SiSb₂Te₄ in No. 160, R3m ordering, 10% unlike pairs by SCAN+rVV10 (remark: doubtful: it includes the strain energy of another functional's geometry) -> total energy with respect to the R3̄m configuration with 40% unlike-atom pairs 14.58 meV atom⁻¹